Computed values

Task: estimate the DFT-r2SCAN result for CeSeF (space group P63/mmc, #194) (lattice parameters set to CeSF values).
Answer: total magnetic moment per atom 0.33 μ_B/atom

Q: What does HSEsol give for Fe5Co2Ni5 (space group C2/m, #12) (+1.12% [010]/[001] shear strain)?
A: The total magnetic moment per atom is 1.88 μ_B/atom.

Task: estimate the SCAN+rVV10 result for NiCo4Pd (space group P3m1, #156).
Answer: total magnetic moment per atom 1.40 μ_B/atom

Q: What does PBEsol+SOC give for NiPbF6 (space group R-3, #148)?
A: The total magnetic moment per atom is 0.25 μ_B/atom.

Q: What does SOGGA give for Ca3CePd4 (space group P4/mmm)?
A: The total magnetic moment per atom is 0.06 μ_B/atom.

Q: What does v2-sregTM give for Hf2VS2Se4 (space group P-3m1, #164) (-0.8% uniaxial deformation along [0001])?
A: The total magnetic moment per atom is 0.12 μ_B/atom.

Q: What does DFT-r2SCAN give for VPdSi (space group Pnma, #62)?
A: The total magnetic moment per atom is 0.36 μ_B/atom.

Task: estimate the DFT-HSE06 result for MnGe (space group P213) (+1.5% uniaxial strain along [001]).
Answer: total magnetic moment per atom 1.40 μ_B/atom
When unstrained MnGe (B20, P213) is measured, the saturation moment per atom is 0.95 μB (in a saturating field, 5 K, approximate; field-induced technical saturation above about 13 T, helimagnet, magnetization curves).

Task: estimate the DFT-r2SCAN result for Mg2CoCuN2 (space group Pmmm, #47).
Answer: total magnetic moment per atom 0.00 μ_B/atom

Task: estimate the B3LYP result for Rb2NaFeBr6 (space group Immm, #71) (moments aligned in the same direction).
Answer: total magnetic moment per atom 0.50 μ_B/atom

Task: estimate the DFT-r2SCAN result for Mg2Cr2O7 (space group C2/m, #12) (two-up, one-down spin sequence).
Answer: total magnetic moment per atom 0.06 μ_B/atom

Q: What does DFT-PBEsol give for Heusler VCo2Sn?
A: The total magnetic moment per atom is 0.73 μ_B/atom.
Experiment gives it a saturation moment per atom of 0.302 μB (L2_1 Heusler).

Task: estimate the DFT-PBEsol result for cubic Heusler Mn3Ga (remark: not the ground state).
Answer: total magnetic moment per atom 0.73 μ_B/atom
In experiments on Mn3Ga (cubic D0_3, Fm-3m), the saturation moment per atom is 0.133 μB (film, 300 K, on V-buffered MgO, possible atomic disorder).

Q: What does r2SCAN+SOC give for CrSn2 (space group P6222, #180) (+0.75% isotropic strain within the (0001) plane)?
A: The total magnetic moment per atom is 1.05 μ_B/atom.

Task: estimate the DFT-HSE06 result for CoCu3 (space group Pm-3m, #221) (moments aligned ↑↑↓↓).
Answer: total magnetic moment per atom 0.00 μ_B/atom

Q: What does AK13 give for BaCr2O5 (space group Pmmn, #59) (+3% uniaxial deformation along [001])?
A: The total magnetic moment per atom is 0.00 μ_B/atom.

Task: estimate the DFT-r2SCAN result for ZnCuSi2O6 (space group R3).
Answer: total magnetic moment per atom 0.10 μ_B/atom

Task: estimate the BLYP result for TiTaFePt (space group F-43m) (on the lattice of TiTaFeCo).
Answer: total magnetic moment per atom 0.29 μ_B/atom

Q: What does PBEsol+SOC give for CrS (space group P63/mmc, #194) ((0001) biaxial strain, ε∥ = +2.4%, ε⊥ = 0)?
A: The total magnetic moment per atom is 0.00 μ_B/atom.

Task: estimate the HSE06+D3(BJ) result for C6H15Cl3CuN2O (space group Pna21) (at 1 GPa).
Answer: total magnetic moment per atom 0.04 μ_B/atom

Task: estimate the r2SCAN+SOC result for Pb2FeTaO6 (space group P4/mmm, #123) (remark: not the ground state).
Answer: total magnetic moment per atom 0.48 μ_B/atom

Q: What does PBEsol+SOC give for URhIn (space group P-62m) (+1.5% biaxial strain in the (0001) plane)?
A: The total magnetic moment per atom is 0.48 μ_B/atom.

Q: What does DFT-r2SCAN give for Sr3NiO4 (space group R-3c, #167) (lattice parameters set to Ba3NiO4 values)?
A: The total magnetic moment per atom is 0.25 μ_B/atom.

Q: What does LDA (VWN) give for Fe6GaTl (space group P4/mmm, #123)?
A: The total magnetic moment per atom is 1.76 μ_B/atom.

Q: What does MGGAC give for MnAu6Ag2 (space group C2/m, #12) (+2.4% isotropic strain within the (100) plane)?
A: The total magnetic moment per atom is 0.50 μ_B/atom.

Task: estimate the DFT-PBEsol result for Sc3NbMn4 (space group Pmmm, #47).
Answer: total magnetic moment per atom 0.66 μ_B/atom

Task: estimate the DFT-PBEsol result for Pu2Rh2In (space group P4/mbm, #127) (+1.5% [110]/[001] shear strain).
Answer: total magnetic moment per atom 1.96 μ_B/atom

Task: estimate the r2SCAN-L result for ScPtCo2 (space group P4/mmm, #123).
Answer: total magnetic moment per atom 0.68 μ_B/atom

Task: estimate the DFT-r2SCAN result for Co4Ni4N (space group I4/mmm, #139) (+3.6% strain along [001], no Poisson relaxation).
Answer: total magnetic moment per atom 1.06 μ_B/atom

Q: What does DFT (LDA) give for VAg3 (space group Pm-3m, #221)?
A: The total magnetic moment per atom is 0.84 μ_B/atom.

Q: What does PBEsol+SOC give for B1 NpSe?
A: The total magnetic moment per atom is 1.68 μ_B/atom.

Q: What does DFT-r2SCAN give for U2Ni3Al (space group P63/mmc, #194) (+0.8% uniaxial deformation along [11-20])?
A: The total magnetic moment per atom is 0.56 μ_B/atom.